DFT results

Task: estimate the HSE06 ΔSCF on r²SCAN+rVV10 geometries result for a surface Ti atom (bonded to 5 O, and to O of the adsorbate; 0.7 Å below the adsorbate-free surface's top heavy atom) beside intact adsorbed SiMe3(OMe) on clean (101)-oriented anatase-type TiO2 surface (adsorption density 0.86 nm⁻²) (remark: its lab check passed, but had no case like this; less sure, as electrons probably drifted into a level that the hole pulls down; less sure for a transition metal in a compound).
Answer: ΔE_B(Ti 2p3/2) relative to the substrate line 0.04 eV

Task: estimate the r²SCAN ΔSCF on r²SCAN+rVV10 geometries result for a Ti atom (bonded to 4 Br, and to 2 Si and 2 Ti of the surface) of intact adsorbed TiBr4 on clean C54 TiSi2(001) surface (adsorption density 0.64 nm⁻²) (remark: its lab check passed, but had no case like this; the thin slab distorts; the surface is metastable, as it has a lower form; partly dissociated, with a bond stretched by over 18%; less sure for a transition metal in a compound).
Answer: ΔE_B(Ti 2p3/2) relative to the substrate line 0.98 eV, Ti 2p3/2 CLS in the initial-state approximation, relative to the substrate peak 1.31 eV and screening component of the substrate-referenced titanium 2p3/2 binding-energy shift -0.33 eV

Task: estimate the r²SCAN ΔSCF on r²SCAN+rVV10 geometries result for a surface Ti atom (bonded to 5 N, and to N of the adsorbate; level with the adsorbate-free surface's top heavy atom; one of 2 alike) beside the adsorbed product of the step SiH(NMe2)3 → SiH(NMe2)2* + NMe2* on pristine TiN (100) facet (adsorption density 0.86 nm⁻²) (remark: its lab check passed, but had no case like this; the program warned about the relaxation's electronic state; the product may have lower forms).
Answer: ΔE_B(Ti 2p3/2) relative to the substrate line 0.26 eV, Ti 2p3/2 CLS in the initial-state approximation, relative to the substrate peak 0.35 eV and screening component of the substrate-referenced titanium 2p3/2 binding-energy shift -0.09 eV